1. CdAlBiTe (space group R3m, no. 160): r2SCAN minimum optical phonon frequency ω_min at the Γ point (imaginary modes negative) 32.45 cm⁻¹, directionally averaged lattice thermal conductivity κ_L at room temperature 7.070 W m⁻¹ K⁻¹, κ_lat ⊥ c at room temperature 7.264 W m⁻¹ K⁻¹, κ_L along the c axis at room temperature 6.683 W m⁻¹ K⁻¹, isotropic average of the lattice thermal conductivity tensor at room temperature in the absence of isotopic disorder 7.175 W m⁻¹ K⁻¹
2. MgHfCu4Zn2 (space group P4/mmm, no. 123): PBEsol minimum optical phonon frequency ω_min at the Γ point (imaginary modes negative) 22.64 cm⁻¹
3. rhombohedral BiFeO3 (space group R3c, no. 161): HSE06 minimum optical phonon frequency ω_min at the Γ point (imaginary modes negative) 76.43 cm⁻¹
4. Rb2ThCl4IBr (space group Cm, no. 8), on the lattice of Cs2ThCl4IBr: PBEsol minimum optical phonon frequency ω_min at the Γ point (imaginary modes negative) 14.33 cm⁻¹
5. HfTa3Nb2C6 (space group P3m1, no. 156): MACE-MPA-0 (machine-learned potential) minimum optical phonon frequency ω_min at the Γ point (imaginary modes negative) 74.54 cm⁻¹
6. Rh2PtAl (space group P4/mmm): PBEsol minimum optical phonon frequency ω_min at the Γ point (imaginary modes negative) 133.1 cm⁻¹, ρ_ph(300 K) in the ab plane 13.75 μΩ·cm, ρ_ph(300 K) along c 11.61 μΩ·cm, electron-phonon coupling constant λ 0.386, electronic mean free path ℓ at room temperature 5.983 nm
7. BaSrGe4P4 (space group P2/m, no. 10): rVV10 minimum optical phonon frequency ω_min at the Γ point (imaginary modes negative) 68.05 cm⁻¹
8. CrRh4 (space group I4/m, no. 87), +1% uniaxial strain along [100], other dimensions held: SevenNet-0 (machine-learned potential) minimum optical phonon frequency ω_min at the Γ point (imaginary modes negative) 103.1 cm⁻¹
9. Li4AgCl5 (space group R3m, no. 160), -2% uniaxial strain along [1-100]: PBEsol minimum optical phonon frequency ω_min at the Γ point (imaginary modes negative) 20.22 cm⁻¹, mean high-frequency relative permittivity 2.815, n_avg (long-wavelength limit, mean over directions) 1.678
10. BI3 (space group P63/m, no. 176), at 6 GPa: PET-OMat-S+D3(BJ) (machine-learned potential) minimum optical phonon frequency ω_min at the Γ point (imaginary modes negative) 35.86 cm⁻¹
11. Ga3VO7 (space group R3m): PET-OMat-S (machine-learned potential) minimum optical phonon frequency ω_min at the Γ point (imaginary modes negative) 30.95 cm⁻¹
12. Ti2Ta3 (space group C2/m, no. 12): r2SCAN minimum optical phonon frequency ω_min at the Γ point (imaginary modes negative) 55.41 cm⁻¹
13. AgF2H (space group P63/mmc, no. 194), +1.5% shear strain between [1-100] and [0001]: PBEsol minimum optical phonon frequency ω_min at the Γ point (imaginary modes negative) 24.19 cm⁻¹, mean high-frequency relative permittivity 2.482, n_avg (long-wavelength limit, mean over directions) 1.575
14. CdZn3S3Se (space group R3m, no. 160): r2SCAN minimum optical phonon frequency ω_min at the Γ point (imaginary modes negative) 65.88 cm⁻¹, directionally averaged lattice thermal conductivity κ_L at room temperature 11.15 W m⁻¹ K⁻¹, κ_lat ⊥ c at room temperature 11.14 W m⁻¹ K⁻¹, κ_L along the c axis at room temperature 11.15 W m⁻¹ K⁻¹, isotropic average of the lattice thermal conductivity tensor at room temperature in the absence of isotopic disorder 11.57 W m⁻¹ K⁻¹
15. NbV2Zn3 (space group C2/m), on the lattice of NbV2Al3: PET-OMAD-S (machine-learned potential) minimum optical phonon frequency ω_min at the Γ point (imaginary modes negative) 120.4 cm⁻¹
16. Ta3Ir5 (space group Amm2), at 12 GPa: PBEsol minimum optical phonon frequency ω_min at the Γ point (imaginary modes negative) 95.04 cm⁻¹